Simulation summary

Calculations on FeBrCl2 (space group C2/c) with r2SCAN+U+rVV10 yield a net magnetization of 0.00 μB/atom. Calculations on Au2GeP2 (space group I41md) with r²SCAN yield an average volume per atom of 21.6 Å^3/atom. Calculations on La4Co4Tl (space group Cmc21) with r²SCAN (remark: the magnetic order is undecided) yield a net magnetization of 0.00 μB/atom. Calculations on Ca3YFe4Sn12 (space group Pm-3n) with r²SCAN yield a net magnetization of 0.00 μB/atom. With r2SCAN+rVV10, we obtain for Ca2Bi2SiO4(PO4)2 (space group P1) an average voltage vs. Li down to 1.5 V of 2.52 V, a Li storage capacity down to 1.5 V of 206 mAh/g, a relative volume change upon reaction with lithium down to 1.5 V of 19 % and a share of the capacity that could be charge-compensated by complete reduction of bismuth of 100 %. Calculations on MgCr2Te4 (space group Fd-3m) with HSE06 yield a calculated bandgap of 0.62 eV. With r²SCAN, we obtain for FePd2Cd (space group P4/mmm) a mass density of 10.19 g/cm³, an E_compound − E_competing phases of 109 meV per atom, a cohesive energy per atom of 3.67 eV atom⁻¹ and a N(EF) of 0.56 per eV per atom. Calculations on ScVCoB6 (space group P2/m) with r²SCAN yield a mass density of 4.85 g/cm³, an E_compound − E_competing phases of 61 meV per atom, a cohesive energy per atom of 6.25 eV atom⁻¹ and a N(EF) of 0.33 per eV per atom. Calculations on AgNiFeSnO5 (space group Pca21) with r2SCAN+U yield a bulk elastic modulus of 159 GPa. Calculations on YSbSe4 (space group Pc) with r2SCAN+rVV10 yield an average volume per atom of 26.2 Å^3/atom. With PBEsol+DMFT at 600 K with a fixed double counting, paramagnetic, we obtain for La4Co3RhGe4 (space group P-42m) (double counting: fixed, kelvin: 600) a paramagnetic DMFT band gap of 0.0 eV, a ratio of the DMFT effective mass to the band mass of 2.00, a coefficient of the T-linear electronic heat capacity per formula unit in DMFT of 52.4 mJ/(mol K²), a largest screened local moment along one axis from paramagnetic DMFT of 0.60 μB and a highest DMFT-calculated instantaneous local moment along the quantization axis of 1.53 μB. With r²SCAN, we obtain for W2Mo6OsC9 (space group P-62m) an average volume per atom of 10.3 Å^3/atom. With r2SCAN+rVV10, we obtain for Ta7BiP (space group Cm) a mass density of 14.80 g/cm³, an E_compound − E_competing phases of 24 meV per atom, a cohesive energy per atom of 7.45 eV atom⁻¹ and a N(EF) of 0.52 per eV per atom. Calculations on RaSnWO6 (space group P21/m) with r²SCAN yield an average volume per atom of 15.5 Å^3/atom. With r2SCAN+rVV10, we obtain for SiTeSe (space group P42/nmc) a net magnetization of 0.00 μB/atom. With r²SCAN, we obtain for the (100) surface plane of tungsten disilicide (WSi2) (space group Pnma) a surface energy of 2.54 J/m2. With r²SCAN, we obtain for Al2ZrO5 (space group P-1) a net magnetization of 0.00 μB/atom. In the lab, CrO2 (rutile, P42/mnm) shows a saturation moment per atom of 0.69 μB. Calculations on chromium dioxide (CrO2) (space group Pbcn) with r2SCAN+U yield a net magnetization of 0.67 μB/atom. Calculations on Zr2AsF2 (space group P-3m1) with r2SCAN+rVV10 yield a formation enthalpy of -2.33 eV atom⁻¹. Calculations on Zr4N5 (space group Cmcm) with r²SCAN yield a mass density of 6.53 g/cm³, a cohesive energy per atom of 7.04 eV atom⁻¹ and a N(EF) of 0.109 per eV per atom. With r2SCAN+U, we obtain for Lu2CuFeO5 (space group P-6m2) a largest atomic magnetic moment of 3.88 μB, a Js of 0.00 T and a magnetic energy difference ΔE = E_other − EFM (lowest-energy other order) of -168 meV per magnetic atom. Calculations on SrBe(CO3)2 (space group C2) with HSE06 yield a Young's modulus E from the HSE06 hybrid functional of 61 GPa, a modulus of rigidity of 24 GPa, a bulk modulus of 44 GPa, a G_min of 6.1 GPa and a ratio of minimum linear compressibility to volume compressibility of -9.1 %. With r²SCAN, we obtain for Ti2Zn3Si (space group P2/m) a formation enthalpy of -0.23 eV atom⁻¹. Calculations on In2Ge3Sb2 (space group Pm) with HSE06+D3 yield a formation enthalpy of 0.00 eV atom⁻¹. With r²SCAN, we obtain for WFeB (space group Pnma) (no spin) a mass density of 13.63 g/cm³, a cohesive energy per atom of 6.47 eV atom⁻¹ and a N(EF) of 0.929 per eV per atom. With r²SCAN, we obtain for PdSi3 (space group Cmc21) a net magnetization of 0.00 μB/atom. Calculations on YAl2N3 (space group Cmc21) with AFQMC on the volume (with the RPA's size correction) yield an auxiliary-field QMC bulk modulus B of 166 GPa, a V_AFQMC of 12.49 Å^3/atom and a ΔV/V (AFQMC − DFT) of 0.6 %. Calculations on Mg2MoSe3 (space group P-1) with r2SCAN+rVV10 yield a formation enthalpy of -1.14 eV atom⁻¹. Calculations on NbVO5 (space group P4/n) with r²SCAN yield a net magnetization of 0.00 μB/atom. Calculations on Ta5N3 (space group P31m) with r²SCAN yield an average volume per atom of 12.7 Å^3/atom. With r²SCAN, we obtain for the (10-1) surface of Y6Fe3Ni (space group Cm) a surface energy of 0.92 J/m2. With r²SCAN, we obtain for Fe6C (space group C2/m) a bulk elastic modulus of 186 GPa.